Simulation summary

compound	symmetry	functional	result
tetragonal Pt-Al-Sn compound Pt₆AlSn	P4/mmm	r²SCAN	distance between the nearest platinum and aluminum atoms 2.74 Å; NN Pt–Pt separation 2.74 Å; distance between the nearest platinum and tin atoms 2.80 Å
monoclinic AuSbSe	Pc	r2SCAN+rVV10	distance between the nearest gold and selenium atoms 2.57 Å; distance between the nearest antimony and selenium atoms 2.60 Å
orthorhombic Li₈P₂Se	Immm	r²SCAN	NN Li–Li separation 2.46 Å; distance between the nearest lithium and phosphorus atoms 2.52 Å; distance between the nearest lithium and selenium atoms 2.57 Å
Sr2Pd4InSb3	P-4m2	r²SCAN	distance between the nearest palladium and antimony atoms 2.64 Å; distance between the nearest palladium and indium atoms 2.72 Å; distance between the nearest strontium and antimony atoms 3.49 Å